First-principles data

A Zn substitutional on Cr in Cr<sub>2</sub>MgTe<sub>4</sub> in I4<sub>1</sub>/amd (sublattice concentration 1/8) was studied in PBEsol (remark: doubtful: the moment doesn't fit the electron count, so bands are partly filled on this k-mesh), where its total magnetization of the cell equals 20.51 Bohr magnetons and its largest local magnetic moment (spin contribution) equals 3.091 Bohr magnetons. Within LDA, Ga<sub>2</sub>In<sub>3</sub>Te<sub>5</sub> in I4/mmm (remark: doubtful: it includes the strain energy of another functional's geometry) is found to have a formation energy per atom of -0.26 eV/atom. Within r²SCAN, Cl<sub>6</sub>Cs<sub>2</sub>MnTl(110) surface in Fm-3m (14.9 Å slab) is found to have a surface energy per unit area of 0.18 J m⁻². MgSe<sub>2</sub>SiTe<sub>2</sub>Tl<sub>2</sub> in C2 was studied in HSE06, where its bulk modulus B<sub>0</sub> equals 16 GPa. BiF<sub>3</sub>(001) surface in Cmcm (10.9 Å slab) was studied in HSE06, where its calculated band gap equals 6.22 eV. The (100) surface of RuPdO4 in Cmmm (9.5 Å film) was studied in r²SCAN, where its surface energy per unit area equals 1.48 J m⁻². Within r²SCAN, CrV<sub>3</sub>W in C2/m is found to have a volume of 13.4 Å³/atom. A neutral I interstitial in Ca2AsI in R-3m (28-atom cell, from the pure elements) was studied in LDA (remark: doubtful: it includes the strain energy of another functional's geometry), where its E<sub>f</sub> equals 0.39 eV. Mg<sub>2</sub>N<sub>3</sub>Ta in C2/m was studied in DD-RSH-CAM, where its calculated largest E<sub>g</sub> near the Fermi energy equals 2.450 eV and its calculated energy separation between the highest filled and lowest empty states equals 2.450 eV. A neutral Mn vacancy in Mn3WO6 in R-3 (40-atom cell) was studied in r2SCAN+rVV10 (remark: not the ground state), where its calculated largest E<sub>g</sub> near the Fermi energy equals 0.476 eV and its calculated energy separation between the highest filled and lowest empty states equals 0.378 eV. Neutral Li in an interstitial position in HgMgSn<sub>2</sub>Te<sub>4</sub> in P2/m (32 atoms per supercell) was studied in AM05, where its electronic DOS in a window of about ±0.4 eV centered on the Fermi energy equals 0.301 states/eV per atom. Within r²SCAN, AgPt<sub>5</sub>(010) surface in Cmmm (11.8 Å slab) is found to have a work function φ of 5.73 eV.